crystal & space group & case & functional & remark & result \\
\hline
MoTi & - & (010)-oriented film, slab thickness ca. 9 Å, Miller indices {110} referred to the underlying cubic lattice & PBEsol & - & density of states within about 0.2 eV of the Fermi level 1.121 states/eV per atom \\
Se4SnTi & P-3m1 & In incorporated on the Ti sublattice (InTi), sublattice concentration 1/4 & PBE+D3(BJ) & - & density of states within about 0.4 eV of the Fermi level 0.262 states/eV per atom \\
MoO8TeZr & P3m1 & freestanding sheet, 2L & HSE06@PBE & doubtful & electron affinity 5.3 eV \\
LiSbZn(11-20) surface & P63mc & 8.7 Å slab & LDA & - & electron affinity 3.6 eV \\